DFT results

At the r2SCAN meta-GGA level, AlPdRhTi (I-4m2, tetragonal) shows an absorption cross section per unit volume of a small sphere in water from 400 to 700 nm of 10 μm²/μm³ and an absorption cross section per unit volume of a small sphere in water from 700 to 1350 nm of 4.4 μm²/μm³.
At the r2SCAN meta-GGA level, Bi<sub>2</sub>RhZr<sub>4</sub> (I4/mcm, tetragonal) shows an absorption cross section per unit volume of a small sphere in water from 400 to 700 nm of 13 μm²/μm³ and an absorption cross section per unit volume of a small sphere in water from 700 to 1350 nm of 4.9 μm²/μm³.
At the r2SCAN+rVV10 level, In<sub>2</sub>Po<sub>3</sub> (Imm2, orthorhombic) shows an absorption cross section per unit volume of a small sphere in water from 400 to 700 nm of 9.8 μm²/μm³ and an absorption cross section per unit volume of a small sphere in water from 700 to 1350 nm of 2.6 μm²/μm³.
According to r2SCAN meta-GGA, Pd<sub>3</sub>CaO<sub>4</sub> (Pm-3n, cubic) has an absorption cross section per unit volume of a small sphere in water from 400 to 700 nm of 18 μm²/μm³ and an absorption cross section per unit volume of a small sphere in water from 700 to 1350 nm of 4.8 μm²/μm³.
At the r2SCAN meta-GGA level, BaRhCuSb2 (P4/nmm) shows an absorption cross section per unit volume of a small sphere in water from 400 to 700 nm of 21 μm²/μm³ and an absorption cross section per unit volume of a small sphere in water from 700 to 1350 nm of 10 μm²/μm³.
At the r2SCAN meta-GGA level, Pt<sub>3</sub>Rh<sub>3</sub>W<sub>2</sub> (Pm, monoclinic) shows an absorption cross section per unit volume of a small sphere in water from 400 to 700 nm of 6.2 μm²/μm³ and an absorption cross section per unit volume of a small sphere in water from 700 to 1350 nm of 3.0 μm²/μm³.
At the r2SCAN meta-GGA level, PtCu4Au2 (I4/mmm) shows an absorption cross section per unit volume of a small sphere in water from 400 to 700 nm of 22 μm²/μm³ and an absorption cross section per unit volume of a small sphere in water from 700 to 1350 nm of 4.5 μm²/μm³.
According to r2SCAN meta-GGA, Rh<sub>2</sub>ScB<sub>3</sub> (Cmcm, orthorhombic) has an absorption cross section per unit volume of a small sphere in water from 400 to 700 nm of 13 μm²/μm³ and an absorption cross section per unit volume of a small sphere in water from 700 to 1350 nm of 4.9 μm²/μm³.
At the r2SCAN meta-GGA level, V4AlSn (P4/mmm) shows an absorption cross section per unit volume of a small sphere in water from 400 to 700 nm of 8.2 μm²/μm³ and an absorption cross section per unit volume of a small sphere in water from 700 to 1350 nm of 2.4 μm²/μm³.
According to r2SCAN meta-GGA, Pt<sub>3</sub>RhB<sub>2</sub> (C2/m, monoclinic) has an absorption cross section per unit volume of a small sphere in water from 400 to 700 nm of 16 μm²/μm³ and an absorption cross section per unit volume of a small sphere in water from 700 to 1350 nm of 6.6 μm²/μm³.
According to r2SCAN meta-GGA, OsBa<sub>2</sub>NaO<sub>6</sub> (Fm-3m, cubic) has an absorption cross section per unit volume of a small sphere in water from 400 to 700 nm of 6.8 μm²/μm³ and an absorption cross section per unit volume of a small sphere in water from 700 to 1350 nm of 0.18 μm²/μm³.
At the r2SCAN meta-GGA level, Au<sub>2</sub>K<sub>8</sub>OSe (Cmmm, orthorhombic) shows an absorption cross section per unit volume of a small sphere in water from 400 to 700 nm of 17 μm²/μm³ and an absorption cross section per unit volume of a small sphere in water from 700 to 1350 nm of 17 μm²/μm³.